[DD-PBE0 + transition-state theory with r2SCAN prefactors] an interstitial H2 molecule in amorphous In-Ga oxide (In:Ga = 1:1), mean over sites beside voids (remark: a learned potential made the glass; not checked against measurements): log₁₀(k/s⁻¹) of the lowest-barrier H2 migration hop at 100 °C, q = 0 = -0.6, log₁₀(k/s⁻¹) of the lowest-barrier H2 migration hop at 250 °C, q = 0 = 3.1, log₁₀(k/s⁻¹) of the lowest-barrier H2 migration hop at 400 °C, q = 0 = 5.1
[HISS + transition-state theory with r2SCAN prefactors] H interstitial in low-density amorphous InGaZnO4 (5.53 g/cm³), averaged over sites (remark: a learned potential made the glass; not checked against measurements): order of magnitude (log10) of the per-second rate at which the proton moves to another O by its lowest-barrier hop at 100 °C, charge state +1 = 4.2, order of magnitude (log10) of the per-second rate at which the proton moves to another O by its lowest-barrier hop at 250 °C, charge state +1 = 6.6, order of magnitude (log10) of the per-second rate at which the proton moves to another O by its lowest-barrier hop at 400 °C, charge state +1 = 7.9